DFT results

When a gain peak (mostly the Si-H stretch of SiH bonded to three Si; the higher in wavenumber of 2 such) in the infrared difference spectrum (after less before, reacting groups only, field normal to the surface, 20 cm-1 line width) of the step BH3(g) → BH2* + H* (at two bonded surface atoms (bare Si and bare Si)) on Si(110) covered with hydrogen except at the reacting site (supercell cross-section 1.3 nm²) is calculated with r²SCAN+rVV10 (remark: the product may have lower forms), the ν̃_harm is 2180 cm⁻¹. We ran PBEsol at r²SCAN's lattice on a vacancy on the Si sublattice next to a H interstitial defect in alpha-quartz SiO₂ (No. 154) (charge +1, C1 symmetry, local vibrational mode: the 3rd highest of 3 found about its light atoms, in a phonon gap) (remark: its lab check passed, but had no case like this; further local modes may be missing; may depend on the cell's size and k-points) and found that its ν_harm is 956 cm⁻¹.